Calculated properties

monoclinic Ag2MnSb2S6 (C2/m, #12) by DFT (r2SCAN) → d(log moment)/d(log volume) 0.23, incompressibility K 55.9 GPa
triclinic YMg2Co intermetallic (P-1, #2) by DFT (r2SCAN) → d(log moment)/d(log volume) 1.74, incompressibility K 48.5 GPa
tetragonal Fe4Ir2AlSi (iron iridium aluminum silicide) (P-4m2, #115) by DFT (r2SCAN) → d(log moment)/d(log volume) 0.86, incompressibility K 210 GPa
monoclinic EuPdGe (europium palladium germanide) (P2_1/c, #14) by DFT (r2SCAN) → d(log moment)/d(log volume) 0.05, incompressibility K 53.7 GPa
monoclinic ordered VSe0.5S1.5 (Pm, #6) by r2SCAN+rVV10 → d(log moment)/d(log volume) 0.54, incompressibility K 34.1 GPa
orthorhombic ScCo5Ga7 intermetallic (Imm2, #44) by DFT (r2SCAN) → d(log moment)/d(log volume) 1.45, incompressibility K 136 GPa
Sr2CoB10 (Pbam) by DFT (r2SCAN) → d(log moment)/d(log volume) 1.41, incompressibility K 160 GPa
tetragonal CuMnIn2Te4 (copper manganese indium telluride) (I-42m, #121) by r2SCAN+rVV10 → d(log moment)/d(log volume) 0.45, incompressibility K 40.2 GPa
monoclinic FeAu2F8 (iron gold fluoride) (P2_1/c, #14) by r2SCAN+U → d(log moment)/d(log volume) -0.02, incompressibility K 20.1 GPa
orthorhombic Cr2Rh3Zn intermetallic (Pmmm, #47) by DFT (r2SCAN) → d(log moment)/d(log volume) 1.21, incompressibility K 189 GPa
monoclinic Fe2Ni3Ir5 intermetallic (C2/m, #12) by DFT (r2SCAN) → d(log moment)/d(log volume) 1.16, incompressibility K 271 GPa
monoclinic CoAuTe4 (cobalt gold telluride) (P2/m, #10) by r2SCAN+rVV10 → d(log moment)/d(log volume) -0.82, incompressibility K 37.5 GPa